First-principles data

CrCo3 (space group P4/mmm), neutral Cr vacancy, 32-atom cell by DFT (PBEsol) (remark: doubtful) -> mean density of states in a window of roughly ±0.4 eV centred on E_F 1.437 states/eV per atom, spin polarization P close to the Fermi level -19.43 %, total magnetic moment per cell 22.17 μB, largest atomic spin magnetic moment 1.540 μB
monoclinic Zn5S2SeTe2 (space group No. 8), I atom occupying a S lattice site (site 1 of 2), 1/6 substitution by hybrid DFT (HSE06) -> calculated widest gap in the density of states around E_F 1.921 eV, calculated energy gap between occupied and unoccupied states 0.000 eV
monoclinic SrPt3P (space group No. 12), Al atom occupying a Pt lattice site (12-fold site), 1/18 substitution by DFT (r2SCAN) -> mean density of states in a window of roughly ±0.4 eV centred on E_F 0.371 states/eV per atom
Sr2Sb2Te, (101) film, about 12 Å thick (on the ordered crystal's own axes), with Bi for the outermost Sb by hybrid DFT (HSE06) -> electron affinity χ 2.2 eV